formula	symmetry	system	method	remark	p-orbital spin population in the atom's PAW sphere [electrons]
θ-alumina	-	defect pair of Ga incorporated on the Al sublattice and F incorporated on the O sublattice, charge 0, spin 1/2, on the Al site with 4 O at a mean 1.77 Å and the O site with 3 Al at a mean 1.83 Å, about Cs symmetry, nucleus: O with 3 Al at 1.73 to 1.88 Å, 4.11 Å from the atom with the most spin	HSE06	this charge is never the stable one	0.003
monoclinic hafnium oxide	-	defect pair of S incorporated on the O sublattice and Mg incorporated on the Hf sublattice, charge +1, spin 1/2, on the O site with 3 Hf at a mean 2.08 Å, about C1 symmetry, nucleus: O with 1 S at 1.61 Å, 2 Hf at 2.15 to 2.31 Å and 1 Mg at 2.47 Å, 1.61 Å from the atom with the most spin	HSE06	this charge is never the stable one	0.090
wurtzite aluminum nitride	P6₃mc, no. 186	defect pair of Zn incorporated on the Al sublattice and Mg incorporated on the Al sublattice, charge 0, spin 1, about Cs symmetry, nucleus: N with 2 Al at 1.88 Å, 1 Mg at 2.06 Å and 1 Zn at 2.06 Å, with the most spin	HSE06	-	0.440